r²SCAN+U+rVV10 run on Tl2Ni(H2P2O7)2·2H2O (space group P-1, No. 2) finished: ⟨q_Bader⟩(Tl) = 0.87 e, ⟨q_Bader⟩(Ni) = 1.44 e, ⟨q_Bader⟩(H) = 0.66 e, ⟨q_Bader⟩(P) = 3.87 e, ⟨q_Bader⟩(O) = -1.49 e
r2SCAN run on NbSr6O8 (space group Fm-3m, No. 225) finished: ⟨q_Bader⟩(Sr) = 1.55 e, ⟨q_Bader⟩(Nb) = 2.42 e, ⟨q_Bader⟩(O) = -1.46 e
r2SCAN run on Ra2HgF8 (space group Immm) finished: ⟨q_Bader⟩(Ra) = 1.78 e, ⟨q_Bader⟩(Hg) = 1.78 e, ⟨q_Bader⟩(F) = -0.67 e
r2SCAN run on Zn17MgY (space group R3m, No. 160) finished: ⟨q_Bader⟩(Y) = 1.60 e, ⟨q_Bader⟩(Mg) = 1.59 e, ⟨q_Bader⟩(Zn) = -0.19 e
r²SCAN+U run on PuU2Rb3O9 (space group P3m1, No. 156) finished: ⟨q_Bader⟩(Rb) = 0.84 e, ⟨q_Bader⟩(U) = 2.92 e, ⟨q_Bader⟩(Pu) = 2.49 e, ⟨q_Bader⟩(O) = -1.20 e
r2SCAN run on Ag4MgCa3 (space group P4/mmm, No. 123) finished: ⟨q_Bader⟩(Ca) = 1.34 e, ⟨q_Bader⟩(Mg) = 1.42 e, ⟨q_Bader⟩(Ag) = -1.36 e
r2SCAN run on Th2Ag (space group I4/mcm) finished: ⟨q_Bader⟩(Th) = 0.56 e, ⟨q_Bader⟩(Ag) = -1.12 e
r2SCAN run on LaNiCuSn2 (space group P4/nmm) finished: ⟨q_Bader⟩(La) = 1.52 e, ⟨q_Bader⟩(Ni) = -0.53 e, ⟨q_Bader⟩(Cu) = -0.49 e, ⟨q_Bader⟩(Sn) = -0.25 e
r2SCAN run on AlCa3Li2 (space group P-3m1, No. 164) finished: ⟨q_Bader⟩(Ca) = 1.16 e, ⟨q_Bader⟩(Al) = -3.49 e
r2SCAN run on Pb2Rb2Si2O7 (space group P-3m1, No. 164) finished: ⟨q_Bader⟩(Rb) = 0.87 e, ⟨q_Bader⟩(Pb) = 1.27 e, ⟨q_Bader⟩(Si) = 3.31 e, ⟨q_Bader⟩(O) = -1.56 e
r2SCAN run on pyrochlore terbium ruthenate finished: ⟨q_Bader⟩(Tb) = 2.22 e, ⟨q_Bader⟩(Ru) = 1.90 e, ⟨q_Bader⟩(O) = -1.18 e
r²SCAN+rVV10 run on K3Ag2CdCl9 (space group P-3m1) finished: ⟨q_Bader⟩(K) = 0.90 e, ⟨q_Bader⟩(Ag) = 0.84 e, ⟨q_Bader⟩(Cd) = 1.21 e, ⟨q_Bader⟩(Cl) = -0.62 e
r2SCAN run on A15 Cr3Ge finished: ⟨q_Bader⟩(Cr) = 0.34 e, ⟨q_Bader⟩(Ge) = -1.02 e
r²SCAN+rVV10 run on PuOI (space group P4/nmm, No. 129) finished: ⟨q_Bader⟩(Pu) = 2.00 e, ⟨q_Bader⟩(O) = -1.33 e, ⟨q_Bader⟩(I) = -0.67 e
r2SCAN run on CaNpS3 (space group Pnma) finished: ⟨q_Bader⟩(Ca) = 1.54 e, ⟨q_Bader⟩(Np) = 2.05 e, ⟨q_Bader⟩(S) = -1.20 e
r²SCAN+rVV10 run on AlHCl4 (space group C2/c, No. 15) finished: ⟨q_Bader⟩(Al) = 2.47 e, ⟨q_Bader⟩(H) = 0.43 e, ⟨q_Bader⟩(Cl) = -0.73 e